1. polar Pca2₁ HfO2 containing Sr on 3.12% of cation sites together with compensating O-site vacancies on 1.56% of O sites, (001) film at -2% biaxial strain, one quasi-random Hf31SrO63 cell: r²SCAN+rVV10 effective coordination number of Sr 6.2, mean bond length of Sr 2.419 Å, effective coordination number of Hf 6.7, mean bond length of Hf 2.113 Å, effective coordination number of O 3.4, mean bond length of O 2.113 Å
2. P21/c HfO2 with 6.25% Sr on the cation sublattice, 3.12% compensating vacancies on the O sublattice and sequential dopant filling of adjacent (010) cation planes (indexed in the polar cell), stress-free, Hf30Sr2O62 cell: r²SCAN+rVV10 effective coordination number of Sr 6.2, mean bond length of Sr 2.453 Å, effective coordination number of Hf 6.4, mean bond length of Hf 2.115 Å, effective coordination number of O 3.2, mean bond length of O 2.119 Å